ωB97M-V//ωB97X-D3(BJ) predicts that gaseous Re(NH2) (name: amidorhenium) (remark: a structure keeps a stray imaginary mode) has a Re 5d contribution to the orbital occupied by the extra electron at the optimized anion geometry of 33 %, a Re 6s contribution to the orbital occupied by the extra electron at the optimized anion geometry of 23 %, a N 2p contribution to the orbital occupied by the extra electron at the optimized anion geometry of 12 %, a N 2s contribution to the orbital occupied by the extra electron at the optimized anion geometry of 6 %, an added-electron orbital character not attributable to occupied free-atom shells (geometry-optimized anion) of 26 % and a root-mean-square radius of the excess electron's orbital at the optimized anion geometry of 2.1 Å.
LAK + Boltzmann transport with a constant mean free path gives D0a Cu₃Ti (r2SCAN-relaxed structure, a < c < b) (remark: the same calculation in r2SCAN missed its lab check; the mean Hall coefficient's sign depends on the scattering that is assumed; so anisotropic that a polycrystal's value can lie far from the mean) an ordinary R_H (B ∥ a, B → 0, 295 K) of 0.407 ×10⁻¹⁰ m³/C, a weak-field ordinary Hall coefficient at 295 K with the magnetic field along the b axis of 0.836 ×10⁻¹⁰ m³/C, an ordinary part of the weak-field Hall coefficient at 295 K for H//c (R_H < 0 if electron-like) of 1.96 ×10⁻¹⁰ m³/C and an orientation-averaged normal Hall coefficient at 295 K (low field, negative for n-type conduction) of 1.07 ×10⁻¹⁰ m³/C.
transition-state theory on ωB97M-V//r2SCAN+rVV10 gives the etch step *Ti + *OH + HCl(g) → *Ti-Cl + H2O(g) (HCl turning OH into H2O; once the site has reacted with 1 HCl) on bare anatase TiO2(101) (1.16 nm² cell) (remark: not checked against measurements; the barrier may be largely the molecule's release from another site; the products lie above the transition state) a log10 of the gas-surface reaction rate per open site in s⁻¹ at 1 Torr and 25 °C, gas phase as the initial state of 2.7, a log10 of the gas-surface reaction rate per open site in s⁻¹ at 1 Torr and 250 °C, gas phase as the initial state of 2.6, a log10 of the gas-surface reaction rate per open site in s⁻¹ at 1 Torr and 600 °C, gas phase as the initial state of 2.7, a log10 of the rate coefficient in s⁻¹ for crossing the activation barrier from the adsorbed state, 25 °C of 2.7, a log10 of the rate coefficient in s⁻¹ for crossing the activation barrier from the adsorbed state, 250 °C of 7.1 and a log10 of the rate coefficient in s⁻¹ for crossing the activation barrier from the adsorbed state, 600 °C of 9.5.
harmonic transition-state theory on optB88-vdW//rev-vdW-DF2 predicts that the reaction NiF* → Ni* + F* on Ni-terminated δ-Ni2Si(100) (axes b < a < c) (remark: the same calculation in rev-vdW-DF2 missed its lab check on barriers; the saddle is mainly another motion than the bond's breaking) has a log10 of the forward rate coefficient in s⁻¹ at 200 °C of 11.4, a log10 of the forward rate coefficient in s⁻¹ at 300 °C of 11.7, a log10 of the forward rate coefficient in s⁻¹ at 400 °C of 11.8 and a log10 of the site-normalized backward rate constant in s⁻¹ at unit coverages, 300 °C of 5.8.
rev-vdW-DF2 with HSE06 band edges gives silicon at an interstitial site in cubic TiSrO₃ (chemical potentials referenced to the elemental phases) (remark: a lower state may be missing; not checked against measurements) an E_form (E_F at midgap) of -1.44 eV and a stable charge state q at midgap E_F of 4 e.
r2SCAN on HSE06 geometries gives boron at an interstitial site in m-HfO₂ (charge +2, spin 1/2, about C1 symmetry, nucleus: B with 3 O at 1.44 to 1.48 Å and 3 Hf at 2.60 to 2.71 Å, part of the defect and with the most spin) (remark: this charge is never the stable one; in a test radical the isotropic part was over 25% off the all-electron value) an isotropic component of the boron-11 hyperfine interaction of 320 MHz and a b(¹¹B) (A∥ = a + 2b) of 30.3 MHz.
HSE06 on r2SCAN+rVV10 geometries predicts that 2H-phase WSe₂ (P63/mmc) with 12.5% substitution of Nb for W (dopant density 2.0×10²¹ cm⁻³) (bulk layered compound, periodic impurities in the neutral charge state, lattice vectors from r2SCAN+rVV10 before doping, SOC off) (remark: this method missed its lab check) has a theoretical change in E_g on adding as many holes to the undoped host in jellium of -0.036 eV.
PBE0-D3(BJ)/SMD//B3LYP-D4 predicts that the aqueous cleavage of the Si-O bond of Si(OSiH3)3-OH (a cluster model of SiO2) by NH3 (3 further explicit waters, etchant at 1 mol/L, associative path) (remark: this method missed its lab check) has a relative Gibbs energy of intermediate 3 (adduct, 25 °C, separated reactants = 0) of 81.3 kJ mol⁻¹ and a Gibbs free energy of the fourth transition state (Si-O bond cleavage) relative to the separated reactants at 25 °C of 88.8 kJ mol⁻¹.
ωB97M-V//ωB97X-D3(BJ) predicts that gas-phase fragmentation of the BHCl⁻ anion to H⁻ and neutral BCl (remark: not checked against measurements) has a dissociation energy (T = 0 K) of 2.57 eV.
rev-vdW-DF2 predicts that a parallel bilayer of SnS2 on ZrS2 sliding from AbC AbC to AbC BcA stacking (sites lettered from the bottom, anions in capitals, strained to a common lattice) (remark: not checked against measurements; sensitive to the choice of valence shells) has an interlayer binding energy (in AbC AbC stacking) of 18.31 meV/Å², a sliding barrier (out of AbC AbC stacking) of 25.45 meV per unit cell, a sliding barrier per area (out of AbC AbC stacking) of 2.185 meV/Å², a sliding barrier (out of AbC BcA stacking) of 6.29 meV per unit cell and a peak interlayer shear stress (out of AbC AbC stacking) of 435 MPa.
HSE06-D3(BJ)//r2SCAN+rVV10 gives the etch step (*Si)(*SiF)SiF2 + HF(g) → (*Si)SiF3 + *SiHF (HF breaking the Si-Si chain bond; once the site has reacted with 1 F2) on Si(110), with one F on each top Si atom (1.25 nm² cell) (remark: not checked against measurements) an adsorption energy of the pre-reaction complex (negative if exothermic) of -0.21 eV and an energy of the product state with respect to the non-interacting reactants of -0.91 eV.
PBEsol on r2SCAN geometries predicts that silicon diffusing by the vacancy mechanism in tetragonal Mo₂N (molybdenum nitride) (space group I4₁/amd) (occupying the Mo lattice site, associated with a missing Mo atom) (remark: not checked against measurements; the host's order may not be its lowest; the perfect host can distort, which makes this less sure; activation energies built on it missed their lab check) has an E_m (3D) of 2.35 eV and a highest saddle-point energy for solute jumps, relative to the most stable solute–vacancy pair of 2.35 eV.
r2SCAN+rVV10 predicts that m-ZrO₂ (P21/c) (+2% biaxial strain relative to the polar phase's (001) plane, lowest-energy orientation for this phase) (remark: not checked against measurements) has a smallest pseudocubic lattice constant of 5.155 Å, an intermediate pseudo-cubic cell parameter of 5.162 Å and a longest edge of the pseudocubic cell of 5.376 Å.
r2SCAN on r2SCAN+rVV10 geometries predicts that an O atom (in C2H6AlO3; bonded to O and Al; accepting an H bond from O) of the adsorbed product of the step O-AlMe2* + O3 → O-AlMe(OOOMe)* (earlier: AlMe3 monomer binds at O-H and loses Me as CH4) on (0001)-oriented α-Al₂O₃ with its surface hydroxylated to 15.3 bridging OH per nm² (coverage 0.73 × 10¹⁴ cm⁻²) (remark: the product may have lower forms) has a ground-state Bader charge of O of -0.73 e, a Bader atomic charge q(O) in the core-hole final state, hole charge counted of -0.39 e and a screening electrons gained by the adsorbate with the core hole (Bader count, which overstates charge transfer) of 0.13.
ωB97M-V//ωB97X-D3(BJ) gives Cl-atom loss on electron ionization of gaseous ZrCl₄(CO) (products: ZrCl₃(CO)⁺ + Cl + 2 e⁻) (remark: not checked against measurements) a thermochemical onset at 0 K of 11.76 eV.
CCSD(T)//ωB97X-D3(BJ) predicts that the gas-phase dissociative ionization e⁻ + TeO2F2 → TeO2F + F⁺ + 2 e⁻ (remark: not checked against measurements) has a thermochemical onset at 0 K of 21.03 eV.
DD-PBE0 on HSE06 geometries predicts that aluminum on the silicon site in α-quartz SiO₂ (space group P3₂21) (charge +1, spin 1, about C2 symmetry, nucleus: O with 1 Si at 1.69 Å and 1 Al at 1.80 Å, with the most spin, mean of 2 alike) (remark: HSE06, which gave the structure, may spread the hole too far) has a ¹⁷O Fermi contact term of -30.8 MHz, an anisotropic ¹⁷O hyperfine coupling constant b (A∥ = a + 2b) of -65.6 MHz, a ¹⁷O quadrupole coupling constant of -14.6 MHz and a local spin population from Voronoi analysis of 0.871 electrons.
harmonic transition-state theory on r2SCAN+rVV10//rev-vdW-DF2 predicts that the reaction MoCp(CO)(NO)* → MoCp(CO)* + NO* on Mo(110) (remark: the same calculation in rev-vdW-DF2 missed its lab check on barriers; close to its periodic image, so may depend on the cell's size; an earlier saddle may be higher) has a log10 of the site-normalized backward rate constant in s⁻¹ at unit coverages, 300 °C of 7.3.
optB88-vdW//rev-vdW-DF2 gives cyclo[C(C)CCHCHCH]* on Rh(111) (remark: the same calculation in rev-vdW-DF2 missed its lab check) a ΔE_f [CH₄(g)/H₂(g) reference] of 6.86 eV.
scalar-relativistic Hartree-Fock predicts that an isolated system of one neutral scandium atom and one neutral rhenium atom (different orbitals for different spins, lowest state found) (remark: unlike r2SCAN's) has a net unpaired electron count at an internuclear distance of 0.3 Å of 0.00, a net unpaired electron count at an internuclear distance of 1.4 Å of 2, a net unpaired electron count at an internuclear distance of 1.5 Å of 2, a net unpaired electron count at an internuclear distance of 1.8 Å of 4 and a net unpaired electron count at an internuclear distance of 2 Å of 4.
transition-state theory on rev-vdW-DF2//r2SCAN+rVV10 (no better than guessing on published processes) gives the initial uptake of tricarbonyl(trimethylenemethane)ruthenium after the inhibitor 3-hexyne (100 Pa; a layer with a one-molecule gap in each cell wherever it stays) on adsorbate-free Ru(0001) versus β-phase Si₃N₄(0001) with coverages of 6.0 OH nm⁻² and 6.0 NH nm⁻² (P_prec = 10 Pa) (remark: this method missed its lab check on sticking probabilities; first steps on ideal surfaces, not a film's selectivity; the slab has a lower form; this approach missed its lab check on selectivity; uptake on Ru(0001) is rough; uptake on hydroxylated Si3N4 may be too low) a log₁₀(r(Ru(0001))/r(hydroxylated Si₃N₄)), T = 150 °C of -0.5.
PBEsol predicts that antipolar orthorhombic (Pbca) ZrO2 with Ce on 12.5% of the cation sites, with the dopants clustered on neighbouring sites (σ = 0, Zr₂₈Ce₄O₆₄ supercell) (remark: not checked against measurements) has a relative energy (polar Pca2_1 phase = 0) of -5.7 meV per formula unit.
rev-vdW-DF2 gives Mo in place of one Sc atom 2.6 Å below the Al/Sc-terminated Al3Sc(111) surface (remark: run without spin, though it may be magnetic) a vertical position of Mo above the clean surface's outermost atoms of -2.83 Å, an off-centre displacement of the molybdenum atom of 0.24 Å, a d_min(Mo–Al) of 2.69 Å, a Bader net atomic charge Q(Mo) of -1.37 e and a largest atomic displacement in the host lattice of 0.14 Å.
ωB97X-D3(BJ) predicts that gaseous SbH2(OiPr) (name: dihydrido(isopropoxo)antimony) has a Hirshfeld charge q(Sb) of 0.34 e, a Hirshfeld partial charge of each terminal H ligand at the Sb center of -0.07 e and a net charge on the O-i-Pr group from Hirshfeld population analysis of -0.20 e.